Calculated properties

Formula, Case, Method, Remark, Log10 of the uptake rate on Ru(0001) over that on Ta2O5 (150 °C)
bare Ru(0001) versus amorphous Ta2O5 with 4.7 OH per nm², "initial uptake of bis(ethylcyclopentadienyl)ruthenium after the inhibitor (dimethylamino)trimethylsilane (100 Pa; a layer with a one-molecule gap in each cell wherever it stays), precursor at 10 Pa", transition-state theory on r²SCAN+rVV10 (no better than guessing on published processes), "this method missed its lab check on sticking probabilities; first steps on ideal surfaces, not a film's selectivity; one patch of a glass that a learned potential made; the slab has a lower form; this approach missed its lab check on selectivity; uptake on Ru(0001) may be too high", 29.1